Calculated properties

Ba₂YAlSe₅ in P1̄, no. 2, Cr_{Y} defect by hybrid DFT (HSE06) -> transition level above valence band (0/-1) 1.46 eV, transition level below conduction band (0/-1) 1.07 eV
Li6NBr3 in Ibca, interstitial H by DD-RSH-CAM -> transition level above valence band (+1/-1) 3.55 eV, transition level below conduction band (+1/-1) 1.39 eV
CuGa2AsS2 in I-4m2, Cu vacancy by DD-RSH-CAM -> transition level above valence band (0/-1) 0.07 eV, transition level below conduction band (0/-1) 1.41 eV
Cu₂MgTiS₄ in I4̄2m, no. 121, V_{Cu} defect by r²SCAN with HSE06 band edges -> transition level above valence band (0/-1) 0.16 eV, transition level below conduction band (0/-1) 1.79 eV